When V3NiRu4 in I4/mmm is calculated with r2SCAN, the interband ε2 at 3 eV is 33 and the interband ε2 at 5 eV is 11.
When Sc3AsSe2 in Immm is calculated with r2SCAN, the interband ε2 at 0.5 eV is 11, the interband ε2 at 0.75 eV is 12, the interband ε2 at 1 eV is 3.9, the interband ε2 at 1.25 eV is 2.7, the interband ε2 at 1.5 eV is 2.5 and the interband ε2 at 2 eV is 2.7.
We ran r2SCAN on tetragonal CoGaNiV in #119 and found that its interband ε2 at 3 eV is 29 and its interband ε2 at 5 eV is 8.0.
When cubic Ba4O12SrTa3 in #229 is calculated with r2SCAN, the interband ε2 at 0.5 eV is 0.42, the interband ε2 at 0.75 eV is 0.00, the interband ε2 at 1 eV is 0.00, the interband ε2 at 1.25 eV is 0.13, the interband ε2 at 1.5 eV is 0.80 and the interband ε2 at 2 eV is 0.22.